First-principles data

r2SCAN predicts that InAl5As4P2 in P3m1 (at 6 GPa) has a calculated smallest direct gap of 2.331 eV.
HSE06+D3 predicts that TlGaSSe in P6$_{3}$mc has a calculated smallest direct gap of 0.980 eV.
DD-RSH-CAM gives ZnAl$_{2}$S$_{2}$TeSe in P1 (with the lattice vectors of ZnGa$_{2}$S$_{2}$TeSe) a calculated smallest direct gap of 3.469 eV and a median energy of the optical transitions of 6.952 eV.
r²SCAN+rVV10 gives C$_{3}$H$_{6}$CrN$_{2}$O$_{6}$ in P2$_{1}$/m (under 2 GPa pressure) a calculated smallest direct gap of 1.551 eV.
PBEsol predicts that Ti$_{2}$SnSiO$_{8}$ in Imm2 has a calculated smallest direct gap of 1.607 eV.
r2SCAN predicts that KMgBiI$_{6}$ in P312 has a calculated smallest direct gap of 3.177 eV.
TASK gives Rb$_{3}$VSeTe$_{3}$ in R3m a calculated smallest direct gap of 1.296 eV.
evGW0@r²SCAN predicts that GeSi$_{5}$ in C222 ((001) biaxial strain, ε = +1.5%) has a calculated smallest direct gap of 0.982 eV.
HSE06 gives Au$_{2}$AlBSe$_{4}$ in I$\bar{4}$ (with the lattice vectors of Ag$_{2}$AlBSe$_{4}$) a calculated smallest direct gap of 1.244 eV and a hole mass (harmonic mean over directions) of 0.656 m_e.
r2SCAN predicts that KNbO3 in P4mm (-1% biaxial strain in the (110) plane) has a calculated smallest direct gap of 2.817 eV.
HSE06 predicts that RbYIn$_{2}$Br$_{6}$ in R3 ((10$\bar{1}$0) biaxial strain, ε = +0.8%) has a calculated smallest direct gap of 4.224 eV.
HSE06 gives ScPb$_{2}$TaO$_{6}$ in P4/mmm (under 4 GPa pressure) a calculated smallest direct gap of 3.124 eV.
DD-r²SCANH predicts that C$_{6}$H$_{7}$N$_{3}$OS in P2$_{1}$/c (under 4 GPa pressure) has a calculated smallest direct gap of 4.115 eV.
PBEsol0 gives NaAg3HfTe4 in P-43m a calculated smallest direct gap of 3.571 eV.
HSE06 gives Al$_{7}$N$_{2}$P$_{2}$As$_{3}$ in Cm a calculated smallest direct gap of 1.589 eV and a hole mass (harmonic mean over directions) of 0.398 m_e.
PBEsol+D3 gives RbLiGeF$_{6}$ in P312 (+3% biaxial strain in (11$\bar{2}$0), no Poisson relaxation) a calculated smallest direct gap of 5.815 eV.